Simulation summary

Compound	Case	Method	Remark	Result
CHOH* → HCO* + H* on Ru(10-11)	-	harmonic transition-state theory on RPBE//rev-vdW-DF2	-	log10 of the forward rate constant in s⁻¹ at 200 °C 7.1; log10 of the forward rate constant in s⁻¹ at 300 °C 8.2; log10 of the forward rate constant in s⁻¹ at 400 °C 9.0; log10 of the backward rate constant in site⁻¹ s⁻¹ at 300 °C and unit coverages -0.3
CH3N(C)CH(a) → CH3NC(a) + CH(a) on the rhodium (111) surface	-	harmonic transition-state theory on rev-vdW-DF2	this method missed its lab check on barriers	log10 of the forward rate constant in s⁻¹ at 200 °C 7.9; log10 of the forward rate constant in s⁻¹ at 300 °C 8.8; log10 of the forward rate constant in s⁻¹ at 400 °C 9.4; log10 of the backward rate constant in site⁻¹ s⁻¹ at 300 °C and unit coverages -0.2
Al(C2H5)3* → Al(C2H5)2* + C2H5* on the Al/Ni-terminated NiAl(110) surface with 12.8 preadsorbed Al atoms/nm²	simulation cell of 0.94 nm² in the surface plane	harmonic transition-state theory on optB88-vdW//rev-vdW-DF2	the same calculation in rev-vdW-DF2 missed its lab check on clean surfaces' barriers; an adsorbed state may be short-lived; no saddle, as the path falls straight to the products; may be too fast, as any rise to the separated fragments isn't counted	log10 of the forward rate constant in s⁻¹ at 200 °C 12.4; log10 of the forward rate constant in s⁻¹ at 300 °C 12.4; log10 of the forward rate constant in s⁻¹ at 400 °C 12.4
reaction CO* → C* + O* on Si-terminated tetragonal MoSi2(112)	-	harmonic transition-state theory on rev-vdW-DF2	this method missed its lab check on barriers; the surface itself rearranges	log10 of the forward rate constant in s⁻¹ at 200 °C 4.2; log10 of the forward rate constant in s⁻¹ at 300 °C 5.6; log10 of the forward rate constant in s⁻¹ at 400 °C 6.5; log10 of the backward rate constant in site⁻¹ s⁻¹ at 300 °C and unit coverages 1.2; log10 of the probability of reaction per surface impingement from the gas at 300 °C -4.2
HfSi(210) surface reaction CH3CH2CH3* → CH3CH2CH2* + H* (Si-terminated slab, cell edges b < c < a)	-	harmonic transition-state theory on optB88-vdW//rev-vdW-DF2	the same calculation in rev-vdW-DF2 missed its lab check on barriers	log10 of the forward rate constant in s⁻¹ at 200 °C 1.5; log10 of the forward rate constant in s⁻¹ at 300 °C 3.3; log10 of the forward rate constant in s⁻¹ at 400 °C 4.6; log10 of the backward rate constant in site⁻¹ s⁻¹ at 300 °C and unit coverages 8.7; log10 of the probability of reaction per surface impingement from the gas at 300 °C -7.8
reaction HCl* + O* → OH* + Cl* on Ir(111)	-	harmonic transition-state theory on optB88-vdW//rev-vdW-DF2	the same calculation in rev-vdW-DF2 missed its lab check on barriers	log₁₀(k1/s⁻¹), forward step, per site with θ = 1 for each adsorbed reactant, T = 200 °C 10.9; log₁₀(k1/s⁻¹), forward step, per site with θ = 1 for each adsorbed reactant, T = 300 °C 10.9; log₁₀(k1/s⁻¹), forward step, per site with θ = 1 for each adsorbed reactant, T = 400 °C 10.9; log10 of the backward rate constant in site⁻¹ s⁻¹ at 300 °C and unit coverages 5.8
dissociation of adsorbed CH2NH into adsorbed CH2 and NH on the Al-terminated Al3Ta(110) surface	-	harmonic transition-state theory on rev-vdW-DF2	this method missed its lab check on barriers	log10 of the forward rate constant in s⁻¹ at 200 °C 4.9; log10 of the forward rate constant in s⁻¹ at 300 °C 6.5; log10 of the forward rate constant in s⁻¹ at 400 °C 7.6; log10 of the backward rate constant in site⁻¹ s⁻¹ at 300 °C and unit coverages -2.4; log10 of the probability of reaction per surface impingement from the gas at 300 °C 0.0
reaction cyclo[CH2CH2CHCHCH]* → CpH* + H* on Si-terminated IrSi(011) (axes b < a < c)	-	harmonic transition-state theory on r2SCAN+rVV10//rev-vdW-DF2	the same calculation in rev-vdW-DF2 missed its lab check on barriers	log10 of the forward rate constant in s⁻¹ at 200 °C 2.9; log10 of the forward rate constant in s⁻¹ at 300 °C 4.7; log10 of the forward rate constant in s⁻¹ at 400 °C 5.9; log10 of the backward rate constant in site⁻¹ s⁻¹ at 300 °C and unit coverages 3.1
reaction CH3C(CH2)C(CH3)CH3* → dmbd* + H* on Ru/Si-terminated CsCl-type RuSi(110)	dmbd: 2,3-dimethylbutadiene	harmonic transition-state theory on RPBE//rev-vdW-DF2	-	log10 of the forward rate constant in s⁻¹ at 200 °C 7.8; log10 of the forward rate constant in s⁻¹ at 300 °C 8.8; log10 of the forward rate constant in s⁻¹ at 400 °C 9.5; log10 of the backward rate constant in site⁻¹ s⁻¹ at 300 °C and unit coverages 9.2
surface dissociation step CH2N* + * → CH2* + N* on Al/Rh-terminated RhAl(110)	-	harmonic transition-state theory on rev-vdW-DF2	this method missed its lab check on barriers	log10 of the forward rate constant in s⁻¹ at 200 °C -9.1; log10 of the forward rate constant in s⁻¹ at 300 °C -5.2; log10 of the forward rate constant in s⁻¹ at 400 °C -2.4; log10 of the backward rate constant in site⁻¹ s⁻¹ at 300 °C and unit coverages 2.5
the reaction CH3CH(CH3)NC(CH3)(O)NCH(CH3)CH3* → CH3CH(CH3)NC(CH3)(O)NC(CH3)CH3* + H* on Co(0001)	-	harmonic transition-state theory on optB88-vdW//rev-vdW-DF2	the same calculation in rev-vdW-DF2 missed its lab check on barriers	log10 of the forward rate constant in s⁻¹ at 200 °C 8.6; log10 of the forward rate constant in s⁻¹ at 300 °C 9.3; log10 of the forward rate constant in s⁻¹ at 400 °C 9.8; log10 of the backward rate constant in site⁻¹ s⁻¹ at 300 °C and unit coverages 4.9
surface reaction (CH3)3CN(ads) + O(ads) → CH3C(CH2)(CH3)N(ads) + OH(ads) on Mo(321)	-	harmonic transition-state theory on r2SCAN+rVV10//rev-vdW-DF2	the same calculation in rev-vdW-DF2 missed its lab check on barriers	log₁₀(k1/s⁻¹), forward step, per site with θ = 1 for each adsorbed reactant, T = 200 °C -1.4; log₁₀(k1/s⁻¹), forward step, per site with θ = 1 for each adsorbed reactant, T = 300 °C 1.0; log₁₀(k1/s⁻¹), forward step, per site with θ = 1 for each adsorbed reactant, T = 400 °C 2.6; log10 of the backward rate constant in site⁻¹ s⁻¹ at 300 °C and unit coverages 1.8